* AuAs in #11: GGA-PBEsol bulk modulus B$_0$ 122 GPa
* KAgH$_2$F$_4$ in #97: vdW-DF2 bulk modulus B$_0$ 44 GPa
* BeMgSn$_2$Sb$_4$ in #121: PET-OMat-S+D3(BJ) (machine-learned potential) bulk modulus B$_0$ 45 GPa
* K2CdF6 in Fm-3m: PET-MAD-S 1.6 (machine-learned potential) bulk modulus B$_0$ 21 GPa
* Ag$_2$Br$_3$Cl in #6: r²SCAN+D3(BJ) bulk modulus B$_0$ 22 GPa
* MnFe$_2$Ru in #139: r²SCAN bulk modulus B$_0$ 316 GPa
* ScY$_2$AlN$_4$ in #10: GGA-PBEsol bulk modulus B$_0$ 189 GPa
* W2CGe in R3m: GGA-PBEsol bulk modulus B$_0$ 246 GPa
* Be2Zn2Te3S in Pm: GGA-PBEsol bulk modulus B$_0$ 59 GPa
* Cs2TeO4 in I-42m: GGA-PBEsol bulk modulus B$_0$ 15 GPa
* Bi3O4Br in P4/mmm: LDA bulk modulus B$_0$ 76 GPa
* BaSr$_2$CaS$_4$ in #65: SevenNet-l3i5 (machine-learned potential) bulk modulus B$_0$ 48 GPa